DFT results

Ba$_2$NCl in R$\bar{3}$m
functional: PBE
calculated direct band gap: 1.113 eV